formula; case; method; remark; result
CoCp2 adsorbed on α-cristobalite SiO2(101) with 2.4 OSiMe3 and 2.4 OH per nm²; adsorbed as the whole molecule, 0.61 per square nanometre; HSE06-D3//r2SCAN+rVV10; "not checked against measurements; distant slab atoms move, so it may depend on the cell's size; one of several forms of this termination"; adsorption energy (negative if bound) -0.48 eV
GaMe3 adsorbed on chlorinated rutile TiO2(110), with 2.6 terminal Cl and 2.6 bridging Cl per nm²; adsorbed as the whole molecule, 0.87 per square nanometre; HSE06-D3//r2SCAN+rVV10; "not checked against measurements; depends on the slab's thickness; at best metastable, as a reacted form is lower in r2SCAN+rVV10"; adsorption energy (negative if bound) -1.02 eV
TiN(111) with a full layer of O in place of the next N layer, with adsorbed PH3; adsorbed as the whole molecule, 1.08 per square nanometre; r2SCAN+rVV10; "not checked against measurements; an idealized termination"; adsorption energy (negative if bound) -0.19 eV
AlF3 adsorbed on the Al-terminated RuAl(100) surface; -; rev-vdW-DF2; this method missed its lab check; "adsorption energy E_ads (negative = bound) -2.72 eV; E_form (ref. Al(s), HF(g), H2(g)) -6.44 eV"
Mo(110) with adsorbed CF4; -; rev-vdW-DF2; this method missed its lab check; "adsorption energy E_ads (negative = bound) -0.14 eV; formation energy (gas-phase references: HF, CH4, H2) 2.37 eV"
WCl5 on hydroxylated monoclinic ZrO2(-111) with 4.5 bridging OH per nm²; adsorbed as the whole molecule, 0.75 per square nanometre; ωB97M-V//r2SCAN+rVV10; "not checked against measurements; a bond of the surface opens"; adsorption energy (negative if bound) -3.66 eV
CF3COOH adsorbed on Si(100)-(2×1), with one OH and one H on each dimer, and every OH on the same side of the row; coverage 0.85 per nm², intact; ωB97M-V//r2SCAN+rVV10; "not checked against measurements; at best metastable, as a reacted form is lower in r2SCAN+rVV10"; adsorption energy (negative if bound) -0.80 eV
SiHBr3 adsorbed on Si-terminated TiSi(210) (axes b < c < a); -; RPBE//rev-vdW-DF2; "the same calculation in rev-vdW-DF2 missed its lab check; some starts fell apart, so it may be short-lived"; "adsorption energy E_ads (negative = bound) -0.46 eV; formation energy (gas-phase references: HBr, SiH4, H2) -2.52 eV"
Sb(SiMe3)3 adsorbed on hydroxylated α-Al2O3(0001), with 15.3 bridging OH per nm²; adsorbed as the whole molecule, 0.73 per square nanometre; r2SCAN+rVV10; not checked against measurements; adsorption energy (negative if bound) -0.97 eV
HfF4 on β-Si3N4(0001) (6.0 F/nm², 6.0 NH/nm²); adsorbed as the whole molecule, 0.67 per square nanometre; rev-vdW-DF2//r2SCAN+rVV10; not checked against measurements; adsorption energy (negative if bound) -0.56 eV
MeOH adsorbed on Si0.5Ge0.5(100), with OH on each dimer's Si and H on its Ge, on alternate sides of the row; adsorbed as the whole molecule, 0.82 per square nanometre; r2SCAN+rVV10; "not checked against measurements; one random arrangement of the alloy"; adsorption energy (negative if bound) -0.71 eV
SiClI3 on Si-terminated hexagonal MoSi2(10-11); -; rev-vdW-DF2; this method missed its lab check; "adsorption energy E_ads (negative = bound) -0.72 eV; reaction energy of formation from gaseous HCl, SiH4, HI and H2 -3.47 eV"